| crystal | space group | case | functional | remark | result |
|---|---|---|---|---|---|
| tetragonal SnSr4P | P4/mmm, No. 123 | neutral antisite Sn on the P sublattice (Sn_P), 24-atom supercell | r²SCAN | - | mean outward displacement of first-shell atoms from the defect site 0.082 Å; maximum host-atom displacement 0.082 Å |
| monoclinic Ni2CoFe6Mn6 | Cm, No. 8 | - | MEAM (force field) | - | volume 11.9 Å³/atom |
| cubic ZnPtHfMg | F-43m, No. 216 | neutral antisite Hf on the Pt sublattice (Hf_Pt), 32-atom supercell | r2SCAN+SOC | - | average DOS within approximately ±0.4 eV of the Fermi level 0.556 states/eV per atom |
| orthorhombic ZnSeO3 | Pnma, No. 62 | - | HSE | - | calculated widest DOS gap near the Fermi level EF 5.141 eV; calculated HOMO-LUMO energy gap ΔEHL 5.141 eV |
| Co3Pd2 | P3m1 | - | EAM (force field) | - | elastic tensor component C44 49.98 GPa; Hill-averaged Poisson ratio 0.356 |
| monoclinic Co2Fe3Mn2 | C2/m, No. 12 | (110) surface plane, slab thickness = 7.6 Å | HSE | - | calculated bandgap 0.00 eV |
| cubic OsAcRb2O6 | Fm-3m, No. 225 | (110) surface plane, slab thickness = 12.3 Å | GGA-PBEsol | - | calculated bandgap 0.00 eV |
| tetragonal CrFeYSi2 | I-4m2, No. 119 | - | GGA-PBEsol | - | elastic tensor component C12 130.4 GPa; elastic tensor component C13 101.7 GPa; elastic tensor component C33 216.7 GPa; elastic tensor component C44 87.94 GPa; Hill-averaged Poisson ratio 0.291; longitudinal wave velocity of the polycrystalline aggregate 6.504 km/s |
| Ni3In | P63/mmc | Mo substituting for Ni, 1 in 18 | HSE | - | average DOS within approximately ±0.4 eV of the Fermi level 0.287 states/eV per atom; spin polarization near the Fermi level -3.22 %; net spin magnetisation per cell 13.57 Bohr magnetons; largest local magnetic moment (spin contribution) 1.095 Bohr magnetons |
| monoclinic PbBa4At4 | C2/m, No. 12 | (001) surface plane, slab thickness = 10.6 Å | N12-SX | - | calculated smallest direct gap 0.948 eV |
| orthorhombic Zn8Ag2Ir | Immm, No. 71 | - | GGA-PBEsol | - | compression modulus 117 GPa |
| cubic CdNaP | F-43m, No. 216 | - | PET-MAD-S 1.6 (machine-learned potential) | - | VRH shear modulus G 30.94 GPa; VRH Young's modulus 76.53 GPa; elastic tensor component C11 94.93 GPa; elastic tensor component C12 25.19 GPa; elastic tensor component C44 28.57 GPa; Hill-averaged Poisson ratio 0.237 |
| Au2Ag3 | C2/m | - | vdW-DF-cx | doubtful: it includes the strain energy of another functional's geometry | formation energy per atom -0.05 eV per atom |
| orthorhombic Hg2SeTe | Pmn2_1, No. 31 | - | GGA-PBEsol | - | formation energy per atom -0.17 eV per atom |
| monoclinic BiScSb2Se6 | Cm, No. 8 | - | HSE06+D3 | - | mean spacing of neighbouring layers 9.719 Å |
| monoclinic Mn2SCl2 | C2/m, No. 12 | neutral antisite Cl on the S sublattice (Cl_S), 30-atom supercell | r²SCAN | doubtful | net spin magnetisation per cell 0.000 Bohr magnetons; largest local magnetic moment (spin contribution) 4.426 Bohr magnetons |